Computed values

Within harmonic transition-state theory on r2SCAN+rVV10//rev-vdW-DF2, the bond scission of adsorbed CH2COH that gives CHCOH* and H* on rhodium (111) (remark: the same calculation in rev-vdW-DF2 missed its lab check on barriers; the slab's lower magnetic state isn't used) is found to have a lg(k_fwd/s⁻¹) at 200 °C of 12.1, a lg(k_fwd/s⁻¹) at 300 °C of 12.3, a lg(k_fwd/s⁻¹) at 400 °C of 12.4 and a log10 of the reverse reaction rate per site in s⁻¹ at unit coverages and 300 °C of 6.9.
Within harmonic transition-state theory on optB88-vdW//rev-vdW-DF2, the reaction CH2CHCH2* → CH2CCH2* + H* on Mo(111) (remark: the same calculation in rev-vdW-DF2 missed its lab check on barriers) is found to have a lg(k_fwd/s⁻¹) at 200 °C of 5.6, a lg(k_fwd/s⁻¹) at 300 °C of 6.8, a lg(k_fwd/s⁻¹) at 400 °C of 7.7 and a log10 of the reverse reaction rate per site in s⁻¹ at unit coverages and 300 °C of 5.1.
Within harmonic transition-state theory on rev-vdW-DF2, the reaction CH3C* → CH3* + C* on Co(0001) (remark: this method missed its lab check on barriers) is found to have a lg(k_fwd/s⁻¹) at 200 °C of -5.0, a lg(k_fwd/s⁻¹) at 300 °C of -1.9, a lg(k_fwd/s⁻¹) at 400 °C of 0.4 and a log10 of the reverse reaction rate per site in s⁻¹ at unit coverages and 300 °C of 4.4.
the reaction Ru(CH3NC(CH2)NCH3)(Me-amd)* → Ru(Me-amd)* + CH3NC(CH2)NCH3* on Ru(10-11) (Me-amd: N,N'-dimethylacetamidinate) was studied in harmonic transition-state theory on RPBE//rev-vdW-DF2 (remark: no saddle was found on the path), where its lg(k_fwd/s⁻¹) at 200 °C equals -4.8, its lg(k_fwd/s⁻¹) at 300 °C equals -1.4, its lg(k_fwd/s⁻¹) at 400 °C equals 1.1 and its log10 of the reverse reaction rate per site in s⁻¹ at unit coverages and 300 °C equals -0.4.
MoO(NH)(OH)Cl* → MoO(NH)Cl* + OH* on the Mo/N-terminated β-Mo2N(001) surface was studied in harmonic transition-state theory on r2SCAN+rVV10//rev-vdW-DF2 (remark: the same calculation in rev-vdW-DF2 missed its lab check on barriers), where its lg(k_fwd/s⁻¹) at 200 °C equals 2.4, its lg(k_fwd/s⁻¹) at 300 °C equals 4.3, its lg(k_fwd/s⁻¹) at 400 °C equals 5.7 and its log10 of the reverse reaction rate per site in s⁻¹ at unit coverages and 300 °C equals 12.4.
Within harmonic transition-state theory on optB88-vdW//rev-vdW-DF2, the reaction AlH2(Me-amd)* → AlH(Me-amd)* + H* on Ir(111) (Me-amd: N,N'-dimethylacetamidinate) (remark: the same calculation in rev-vdW-DF2 missed its lab check on barriers; a bond is so stretched that an adsorbate may be little more than its pieces) is found to have a lg(k_fwd/s⁻¹) at 200 °C of 12.5, a lg(k_fwd/s⁻¹) at 300 °C of 12.7, a lg(k_fwd/s⁻¹) at 400 °C of 12.8 and a log10 of the reverse reaction rate per site in s⁻¹ at unit coverages and 300 °C of 12.2.
EtCp–SiH2 bond cleavage in adsorbed cyclo[C(CH2CH3)(SiH2)CHCHCHCH] on Si-terminated CoSi2(111) (both fragments adsorbed) was studied in harmonic transition-state theory on optB88-vdW//rev-vdW-DF2 (remark: the same calculation in rev-vdW-DF2 missed its lab check on barriers), where its lg(k_fwd/s⁻¹) at 200 °C equals 8.5, its lg(k_fwd/s⁻¹) at 300 °C equals 9.3, its lg(k_fwd/s⁻¹) at 400 °C equals 9.9 and its log10 of the reverse reaction rate per site in s⁻¹ at unit coverages and 300 °C equals 5.0.
Within harmonic transition-state theory on RPBE//rev-vdW-DF2, the reaction Al(CH3)* → Al* + CH3* on Al/Ni-terminated NiAl(110) precovered with 12.8 Al per nm² (slab cell with a surface area of 0.94 nm²) is found to have a lg(k_fwd/s⁻¹) at 200 °C of 5.1, a lg(k_fwd/s⁻¹) at 300 °C of 6.3 and a lg(k_fwd/s⁻¹) at 400 °C of 7.2.